DFT results

niobium titanium oxide NbTi₃O₈ (#10), +1% biaxial strain in the (010) plane; DFT (PBEsol); longest distance from Ti to its first shell of neighbours 2.027 Å; strain normal to the (010) plane -0.696 %
rutile TiO₂, +3% shear strain between [001] and [100]; DFT (PBEsol) (remark: doubtful); mean electron effective mass 0.82 electron masses [measured: unstrained TiO2 (anatase, I41/amd): electron mass 1 m_e (single crystal)]
Mo₄SSeTe₆ (#6), +1% uniaxial strain along [010], other dimensions held; r2SCAN+D3(BJ) (remark: doubtful: the k-points may have missed a band edge, or a crossing of bands); mean electron effective mass 0.75 electron masses
LaScBr₄Cl₂ (#6), +1.5% uniaxial strain along [001], other dimensions held; HSEsol; computed smallest direct gap 3.597 eV
PtCuSn2 (P-3m1); DFT (PBEsol) (remark: without LO-TO splitting); highest zone-center phonon frequency 225 cm⁻¹
cadmium zinc telluride CdZnTe₂ (#156); PBE+D3(BJ); volume 31.4 Å³ per atom
hafnium titanium vanadium oxide HfTi₂VO₈ (#3), +1.6% biaxial strain in the (010) plane; DFT (PBEsol); net magnetic moment 0.08 μB per atom
magnesium zinc oxide Mg₂Zn₃O₅ (#44), -4.5% uniaxial strain along [100], other dimensions held; DFT (PBEsol) (remark: doubtful); hole mass (harmonic mean over directions) 0.825 m_e